Calculated properties

Task: estimate the HISS result for the B_C–H complex near the interface between SiO₂ and the polar faces of 4H-SiC (3.8 Å into the 4H-SiC from interface 1, the Si face, (0001), of 4H-SiC against SiO2) (remark: one site in one model; shallow levels aren't counted; the passivant doesn't stay bonded at the defect).
Answer: stable charge state at the VBM of 4H-SiC 0.00 e and equilibrium charge state at EF = EC in 4H-SiC -2 e